4H-SiC, Mg on the Si site next to the C self-interstitial, k-type Si site, M = 1 μB (q = +1), M = 0 μB (q = 0), metastable structure at q = +1
functional: r²SCAN
remark: one charge would lose its carrier to a band; such values missed their lab check
relaxation energy (charge +1, from the geometry of charge 0): 0.17 eV
Huang Rhys factor (charge +1, from the geometry of charge 0): 2.6
effective phonon energy (charge +1, along the +1/0 configuration coordinate): 42 meV
relaxation energy (charge 0, from the geometry of charge +1): 0.24 eV
Huang Rhys factor (charge 0, from the geometry of charge +1): 3.6
effective phonon energy (charge 0, along the +1/0 configuration coordinate): 54 meV